Calculated properties

We ran r²SCAN on triclinic KSr2Si4O10F [P-1] and found that its rigidity modulus is 36 GPa and its Young's modulus E is 92 GPa.